{"compound": "O(2×2)/Ru(0001) surface with hcp-site O at 1/4 ML coverage", "system": "C atom (bonded to 3 H and C; one of 3 alike) of intact adsorbed (2,4-dimethylpentadienyl)(ethylcyclopentadienyl)ruthenium, coverage 0.99 per nm²", "method": "r2SCAN ΔSCF on r2SCAN+rVV10 geometries", "remark": "its lab check passed, but had no case like this; the hole is probably overscreened in this small cell", "C 1s binding energy (referenced to the Fermi level, calibrated to one measured line) [eV]": 284.89}
{"compound": "amorphous SiO2 with 4.1 OH per nm²", "system": "C atom (in a molecule with no bond to the surface; bonded to 3 H and N; one of 2 alike) of intact adsorbed HNMe2, coverage 0.69 per nm²", "method": "PBEsol ΔSCF on r2SCAN+rVV10 geometries", "remark": "its lab check passed, but had no case like this; one small patch, and a learned potential made the glass; the surface is metastable, as it has a lower form; at best metastable, as a reacted form is lower", "binding energy E_b of the carbon 1s level with respect to the vacuum level of the surface without adsorbates (calibrated to one measured line) [eV]": 291.39}
{"compound": "ZrO₂(-111) (monoclinic, hydroxylated, bridging OH at 4.5 nm⁻²)", "system": "C atom (bonded to 3 H and Si; one of 6 alike) of intact adsorbed SiMe3(NHSiMe3), coverage 0.75 per nm²", "method": "PBEsol ΔSCF on r2SCAN+rVV10 geometries", "remark": "its lab check passed, but had no case like this; a bond of the surface opens", "binding energy E_b of the carbon 1s level with respect to the vacuum level of the surface without adsorbates (calibrated to one measured line) [eV]": 289.23}
{"compound": "Ir(111), with a quarter layer of O in fcc hollows (2×2)", "system": "C atom (in C4H10Al; bonded to 3 H and C; one of 2 alike) of reacted AlEt3 (split into C4H10Al (on Ir and O) and C2H5 (on O)), coverage 0.98 per nm²", "method": "RPBE ΔSCF on r2SCAN+rVV10 geometries", "remark": "its lab check passed, but had no case like this; other products may be lower", "C 1s binding energy (referenced to the Fermi level, calibrated to one measured line) [eV]": 284.06}
{"compound": "uncovered (110) face of tungsten", "system": "C atom (bonded to 3 H and Si, and to W of the surface) of intact adsorbed SiMe3(NHSiMe3), coverage 0.88 per nm²", "method": "PBEsol ΔSCF on r2SCAN+rVV10 geometries", "remark": "its lab check passed, but had no case like this; at best metastable, as a reacted form is lower", "C 1s binding energy (referenced to the Fermi level, calibrated to one measured line) [eV]": 283.98}
{"compound": "gaseous ethanethiol (EtSH)", "system": "C atom (bonded to 3 H and C), isolated molecule", "method": "PBEsol ΔSCF on r2SCAN+rVV10 geometries", "C 1s ionization potential (IP, relative to vacuum, aligned to one experimental line) [eV]": 290.92, "C 1s binding energy shift relative to C bonded to 4 H in gas-phase CH₄ [eV]": 0.08}
{"compound": "Mo(110) slab with a p(2×1) array of O adatoms in threefold-coordinated hollows (½ monolayer)", "system": "C atom (in C2F3O2; bonded to 2 O and C) of reacted CF3COOH (split into C2F3O2 (on Mo) and H (on Mo)), coverage 0.89 per nm²", "method": "PBEsol ΔSCF on r2SCAN+rVV10 geometries", "remark": "its lab check passed, but had no case like this; other products may be lower", "C 1s binding energy (referenced to the Fermi level, calibrated to one measured line) [eV]": 287.35}
{"compound": "HfO₂(-111) (monoclinic, hydroxylated, 2.3 terminal OH nm⁻² + 2.3 bridging OH nm⁻²)", "system": "C atom (in C9H17HfN2O3; bonded to H, 2 C and Hf; one of 5 alike) of the adsorbed product of the step O-Hf(C5H5)(NMe2)2* + O3 → O-Hf(C5H5)(NMe2)(NMeCH2-OOOH)* (earlier: HfCp(NMe2)3 binds at O-H and loses NMe2 as HNMe2), coverage 0.76 per nm²", "method": "PBEsol ΔSCF on r2SCAN+rVV10 geometries", "remark": "its lab check passed, but had no case like this; the product may have lower forms", "binding energy E_b of the carbon 1s level with respect to the vacuum level of the surface without adsorbates (calibrated to one measured line) [eV]": 289.72}
{"compound": "hydroxylated α-Al2O3(0001), with 15.3 bridging OH per nm²", "system": "C atom (in C4H13N2Si; bonded to 3 H and N; one of 4 alike) of the adsorbed product of the step O-H* + SiH(NMe2)3 → O-SiH(NMe2)2* + HNMe2, coverage 0.73 per nm²", "method": "HSE06 ΔSCF on r2SCAN+rVV10 geometries", "remark": "its lab check passed, but had no case like this; the product may have lower forms", "binding energy E_b of the carbon 1s level with respect to the vacuum level of the surface without adsorbates (calibrated to one measured line) [eV]": 290.31}
{"compound": "H-terminated Si(100)-(2×1) (one H per dimer atom)", "system": "C atom (in C2H5; bonded to 3 H and C) of reacted C2H4 (turned into C2H5 (with H from the slab, on Si)), coverage 0.85 per nm²", "method": "r2SCAN ΔSCF on r2SCAN+rVV10 geometries", "remark": "other products may be lower", "binding energy E_b of the carbon 1s level with respect to the vacuum level of the surface without adsorbates (calibrated to one measured line) [eV]": 289.35}